Simulation summary

Within RPBE ΔSCF on r²SCAN+rVV10 geometries, a surface Ru atom (bonded to H and 9 Ru, and to Si of the adsorbate; 0.1 Å above the adsorbate-free surface's top heavy atom; one of 3 alike) beside reacted SiH3(NiPr2) (split into C6H14NSi (on Ru) and 3 × H (on Ru)) on bare Ru(0001) (coverage 0.99 per nm²) (remark: its lab check passed, but had no case like this; other products may be lower) is found to have an E_B(Ru 3d5/2) (E_F = 0, calibrated to one experimental line) of 279.64 eV and a XPS chemical shift of Ru 3d5/2 from the substrate component of -0.36 eV.